{"formula": "PdFe2Te4", "sg": "C2/m", "case": "spins up-up-down-down", "xc": "LDA (VWN)", "computed band-gap energy [eV]": 0.0}